Simulation summary

1. F interstitial in an Ru(0001)/amorphous HfO₂/Ru(0001) stack, in the electrode, 2.7 Å from interface 1, 10.5×10¹³ cm⁻²: r²SCAN (remark: one site in one model; not checked against measurements) E^f at E_F of the metal electrode, vs. F₂ molecules 2.82 eV
2. aqueous cleavage of the Si-O bond of Si(OH)2-O in the ring Si(OH)2O(Si(OH)2O)2 (a cluster model of strained SiO2) by OH⁻, with 3 extra explicit water molecules and 1 M etchant, via an associative route: ωB97M-V/SMD//B3LYP-D4 (remark: this method missed its lab check) overall free-energy barrier ΔG‡ (25 °C, largest climb from the reactants or any earlier minimum) 57.2 kJ/mol, log10 of the reaction rate per bond in 1/s from the Eyring equation at 25 °C with 1 M etchant 2.8, per-bond log_10(k_TST/L mol⁻¹ s⁻¹) at 25 °C in the dilute limit 9.1
3. aqueous cleavage of the Si-O bond of Si(OH)3-OH by F⁻ with NH4⁺, extra explicit H2O: 3, etchant: 1 mol/L, preassociated, mechanism: associative: ωB97M-V/C-PCM//B3LYP-D4 (remark: this method missed its lab check) ΔG of the reactant complex vs. separated reactants (25 °C) 6.3 kJ/mol, G_rel of the 1st TS (forming Si–F bond, 25 °C, zero at separated reactants) 41.2 kJ/mol, Gibbs free energy of the intermediate (adduct) relative to the separated reactants at 25 °C 19.1 kJ/mol, Gibbs free energy of TS2 (Si–O bond cleavage with H transfer) relative to the separated reactants at 25 °C 45.7 kJ/mol, Gibbs free energy change from the separated reactants to the product complex at 25 °C 22.4 kJ/mol
4. surface reaction COOH* → CO₂* + H* on the Al-terminated γ-TiAl(110) surface: rev-vdW-DF2 (remark: this method missed its lab check) activation barrier relative to the adsorbed reactant 0.63 eV